Computed values

monoclinic hafnium dioxide, Nb(Hf)–Si(Hf) complex, charge -1, spin 1, about C1 symmetry, nucleus: Hf with 7 O at 2.05 to 2.27 Å, 3.46 Å from the atom with the most spin | DD-PBE0 on HSE06 geometries | atomic spin population (Voronoi partitioning): 0.006 electrons